Simulation summary

compound	space group	system	functional	remark	result
alpha-GaN	-	Mn_Ga-Si_Ga complex, charge 0, Cs symmetry, local vibrational mode: the 6th highest of 8, in a phonon gap	DFT-r2SCAN	its lab check passed, but had no case like this	harmonic vibrational frequency shift on substituting ³⁰Si for the defect's ²⁸Si -5.7 cm-1
HfN	Fm-3m	Sn_Hf defect	PBEsol on r2SCAN geometries	not checked against measurements	heat of solution of tin (references: bulk Sn and bulk Hf) 6.47 eV
reaction Al(N(CH3)2)2(acac)* → Al(N(CH3)2)(acac)* + N(CH3)2* on Al/Cu-terminated θ-CuAl2(101)	-	acac: acetylacetonate	r2SCAN+rVV10//rev-vdW-DF2	the same calculation in rev-vdW-DF2 missed its lab check	E_TS − E_IS, with the adsorbed reactant as initial state 0.15 eV; transition-state energy relative to the gas-phase reactant -2.42 eV
Co(CH2CHCH2)(CO)3_ad on the CoSi(100) facet terminated by both Co and Si and already bearing Cl adatoms at an areal density of 6.4 nm⁻²	-	1.56 nm² of surface per periodic cell	optB88-vdW//rev-vdW-DF2	the same calculation in rev-vdW-DF2 missed its lab check on clean surfaces; the surface itself rearranges; the layer rearranges into a higher form than its reference, and a lower one may exist	energy of adsorption (negative = exothermic) -0.69 eV
gaseous Al(OH)2	-	name: dihydroxoaluminium	binary-encounter-Bethe (BEB) theory on G0W0 levels//ωB97X-D3(BJ)	not checked against measurements	energy of the electron-impact ionisation cross-section maximum 78 eV
amorphous mixed oxide of indium, gallium and zinc in the atomic proportions 10:1:1	-	O atom (bonded to 4 In; 2.99 Å from the defect) at an O vacancy (charge +2; the missing O was bonded to 3 In and 1 Ga; nearest metals Ga at 2.0 Å, In at 2.3 Å, In at 2.4 Å, In at 2.9 Å and In at 3.5 Å)	LAK on r2SCAN geometries	such values missed their lab check; a learned potential made the glass; includes a lasting rearrangement of the glass; the sign means little, as η is near 1	¹⁷O quadrupolar coupling constant C_Q 1.99 MHz
the reaction C6H6* → cyclo[CCHCHCHCHCH]* + H* on Ru/Si-terminated CsCl-type RuSi(110) precovered with 14.4 Si per nm²	-	0.97 nm² cell	r2SCAN+rVV10//rev-vdW-DF2	the same calculation in rev-vdW-DF2 missed its lab check on clean surfaces' barriers; it binds differently on the clean surface	difference in gas-referenced transition-state energy between the covered and clean surfaces (covered − clean) 0.48 eV
HfSiO4	I41/amd	B on Si's site next to P on Si's site, charge +1, spin 1/2, about Cs symmetry, nucleus: O with 1 B at 1.46 Å and 2 Hf at 2.15 to 2.20 Å, 2.5 Å from the atom with the most spin, mean of 2 alike	r2SCAN on HSE06 geometries	in a test radical the isotropic part was over 25% off the all-electron value	¹⁷O A_iso -7.55 MHz; ¹⁷O dipolar hyperfine coupling T (A∥ = a_iso + 2T) -11.8 MHz
CH3CCHCCH2 adsorbed on Al-terminated Ni2Al3(10-11)	-	-	optB88-vdW//rev-vdW-DF2	the same calculation in rev-vdW-DF2 missed its lab check	formation energy ΔE_f with respect to gaseous CH4 and H2 4.07 eV
reaction 3 Cu(P(CH3)3)Cp(g) + 3/2 [Al(CH3)2Cl]2(g) → Cu3Al(s) + Al(CH3)2Cp(g) + AlCl3(g) + 2 CpH(g) + 3 P(CH3)3(g) + 2 C2H4(g) + H2(g)	-	-	optB88-vdW//rev-vdW-DF2	this method missed its lab check, putting depositions too far uphill	ΔE_elec of reaction 2.55 eV; Gibbs reaction energy at 200 °C, all gases at 1 bar each -1.19 eV; Gibbs reaction energy at 300 °C, all gases at 1 bar each -1.87 eV; Gibbs reaction energy at 400 °C, all gases at 1 bar each -2.54 eV
IrAl	Pm-3m	Pd diffusing by the vacancy mechanism, on the Ir sublattice, in a pair with one Ir vacancy	PBEsol on r2SCAN geometries	not checked against measurements	vacancy–solute binding energy, positive for attraction -0.06 eV
polar o-HfO2 with 6.25% of the cations replaced by Sn	-	epitaxially strained to the (001) plane of the polar phase at -2% biaxial strain, in its own lowest-energy orientation, single Hf30Sn2O64 SQS	HSE06 on r2SCAN+rVV10 geometries	not checked against measurements	ΔE vs. polar Pca21 film -33.6 meV per formula unit
normal spinel MgAl2O4	-	K_i defect	HSE06 + a hydrogenic model with r2SCAN's band mass	a lower state may be missing; the host's gap may be too narrow; this method missed its lab check	ε(0/+) − E_v 7.10 eV; E_c − ε(0/+) 0.08 eV
SiCH3* decomposition to CH3* + Si* on the mixed Si–Ti termination of Ti5Si3(0001)	-	-	rev-vdW-DF2	this method missed its lab check; the program warned about an electronic state; the barrier may be too low, as DFT didn't follow the whole path	E_TS − E_IS, with the adsorbed reactant as initial state 1.09 eV
OH-terminated α-cristobalite SiO2(101) bearing 4.9 single Si–OH groups per square nanometer	-	C atom (in C5H15N2O3Sn; bonded to 3 H and O) of the adsorbed product of the step O-SnMe(NMe2)2* + O3 → O-Sn(NMe2)2(OOOMe)* (earlier: SnMe(NMe2)3 binds at O-H and loses NMe2 as HNMe2), surface coverage 0.61 nm⁻²	HSE06 ΔSCF on r2SCAN+rVV10 geometries	not checked against measurements; the product may have lower forms	core-level C 1s binding-energy shift (relative to C bonded to 3 H and Sn in gaseous SnMe(NMe2)3) 2.03 eV
amorphous InZnO_x (In/Zn = 2/1)	-	O atom (bonded to 3 In at 2.04 to 2.09 Å) (the lower in coupling of 2 such), defect-free, melt-quenched sample 3	HSE06 on r2SCAN geometries	such values missed their lab check; a learned potential made the glass	¹⁷O quadrupolar coupling constant C_Q 5.34 MHz
a-SiO2/a-InGaZnO4 stack	-	O atom (bonded to 2 Zn at 1.98 to 2.00 Å and 2 In at 2.19 Å; 2.7 Å from the defect's centre; 6.4 Å into the amorphous InGaZnO4 from the interface) at interstitial O (charge -2; 4.4 Å into the amorphous InGaZnO4 from the interface) in a stack	PBEsol ΔSCF on HSE06 geometries	atoms' shifts narrowly missed their lab check; one small model of the interface; atoms move off their sites	final-state contribution to the O 1s core-level shift relative to the mean line inside defect-free amorphous InGaZnO4 -0.02 eV
chlorine transfer from cyclo[CH(SiCl3)CHCHCHCH]* to the Si-terminated ZrSi2(021) surface (axes c < a < b), giving cyclo[CH(SiCl2)CHCHCHCH]* + Cl*	-	-	RPBE//rev-vdW-DF2	not checked against measurements	reaction energy relative to isolated adsorbed species, without coadsorbate interactions -0.42 eV
gaseous W(CO)5(SMe2)	-	name: pentacarbonyl(dimethyl sulfide)tungsten	ωB97M-V without VV10//ωB97X-D3(BJ)	-	dipole moment μ 5.53 D
a shorted capacitor of wurtzite Al0.75Y0.25N (0001) between Zr(0001) electrodes	-	8 cation planes thick, ordered alloy with zigzag chains of the rarer cation, hcp Zr strained to fit the film, single domain, at the interface that the polarization points toward	r2SCAN+rVV10	not checked against measurements; an interface reacted	2D density of Y(film)···Zr(electrode) close contacts 10.7 per nm²; smallest interatomic separation between film-side Y and electrode-side Zr 3.25 Å; average contact length d_avg from yttrium in the film to zirconium in the electrode 3.60 Å
the gas-phase protolysis Al(N(CH3)2)3 + HBr → Al(N(CH3)2)2Br + HN(CH3)2	-	-	ωB97X-D3(BJ)	-	d(Al-N) for the reacting bond of reactant 1 1.78 Å; Mayer bond order in reactant 1 of the Al–N bond involved in the reaction 1.11; Hirshfeld charge q_Al in reactant 1 0.58 e; second reactant's reacting H–Br bond length 1.42 Å; Mayer bond order of the second reactant's reacting hydrogen–bromine bond 0.99
the gas-phase protolysis GeH4 + (CH3)3CNH2 → GeH3NHC(CH3)3 + H2	-	-	transition-state theory with Eckart tunneling on CCSD(T)//ωB97X-D3(BJ)	the same calculation in ωB97M-V missed its lab check on rates; its basis overbinds saddles with such heavy atoms, so the barrier is probably too low	log10(k_∞/cm³ molecule⁻¹ s⁻¹) at 100 °C -41.1; log10(k_∞/cm³ molecule⁻¹ s⁻¹) at 200 °C -35.4; log10(k_∞/cm³ molecule⁻¹ s⁻¹) at 300 °C -31.5; log10(k_∞/cm³ molecule⁻¹ s⁻¹) at 400 °C -28.8
monolayer of MoS2	-	one impact of a neutral 25 eV Ar atom, incident along the normal, aimed at a point 0.1 Å from the highest atom, which is S, on a line that passes 0.10 Å from S at the top and 1.73 Å from Mo 1.6 Å below the top, slab at 0 K, at the moment of the greatest force on the projectile	r2SCAN+rVV10 on r2SCAN geometries	not checked against measurements; one trajectory, not a mean	potential energy U, with U = 0 for the slab at rest and the projectile infinitely far away 12.31 eV
bixbyite In2O3	Ia-3	F_O-Zn_In complex, charge +1, spin 1/2, on the In site with 6 O at a mean 2.19 Å, about C1 symmetry, nucleus: F with 3 In at 2.18 to 2.35 Å, part of the defect, 3.65 Å from the atom with the most spin	r2SCAN on HSE06 geometries	in a test radical the isotropic part was over 25% off the all-electron value	isotropic ¹⁹F hyperfine coupling constant -8.31 MHz; axial component b of the fluorine-19 hyperfine interaction (A∥ = a_iso + 2b) -0.22 MHz